Compound	Functional	Result
gaseous Ta(SiH3)Cl4	PBE0-D3(BJ)	central-atom-to-ligand Ta-Si distance 2.635 Å; shortest Ta-Cl bond length (center to ligand) 2.257 Å; largest Ta-Cl separation between central Ta and a ligand Cl 2.295 Å; intrinsic atomic orbital charge on the central Ta 1.14 e; QTAIM charge on the central Ta 2.15 e
Ta(CH3)3Cl2 + Si2H6 → Ta(SiH3)(CH3)3Cl + SiH3Cl (silylation, gas phase)	ωB97X-D3(BJ)	length of the newly formed Ta–Si bond in the first product 2.58 Å; Mayer's bond order for the new tantalum-silicon bond in the first-listed product 1.01; Hirshfeld partial charge on the Ta atom of the first product 0.59 e; length of the new silicon–chlorine bond in the second reaction product 2.05 Å; MBO of the newly formed Si–Cl bond in product 2 1.13; Hirshfeld charge of the silicon atom in the second product 0.34 e